When ordered VSi0.75Ge0.25 (R3) is calculated with DFT (LDA) (remark: doubtful: it includes the strain energy of another functional's geometry), the enthalpy of mixing ΔH_mix from the P213 end members VGe and VSi is 6.470 meV per atom.